Calculated properties

## near-interfacial V_O defect containing 2 added H atoms, a-HfO$_2$ on a-Al$_2$O$_3$, 0.1 Å into the a-Al$_2$O$_3$ from interface 1
r2SCAN results
remark: one site in one model; includes a wider rearrangement of the stack; the same calculation in HSE06 missed its lab check
+2/0 trap level above the valence band edge of amorphous HfO$_2$: 2.92 eV